The initial uptake of SiCl4 with no inhibitor on bare Si(100), with buckled dimers (p(2×2)) versus amorphous Si3N4 with 4.3 NH2 and 4.3 NH per nm² (P_prec = 10 Pa) was studied in transition-state theory on r2SCAN+rVV10 (no better than guessing on published processes) (remark: this method missed its lab check on sticking probabilities; first steps on ideal surfaces, not a film's selectivity; one patch of a glass that a learned potential made; the slab has a lower form; this approach missed its lab check on selectivity; uptake on Si3N4 may be too low; uptake on bare Si may be too low), where its Δlog₁₀(uptake rate) at 400 °C (bare Si minus Si3N4) equals -0.5, its Δlog₁₀(uptake rate) at 500 °C (bare Si minus Si3N4) equals -0.3 and its Δlog₁₀(uptake rate) at 600 °C (bare Si minus Si3N4) equals -0.3.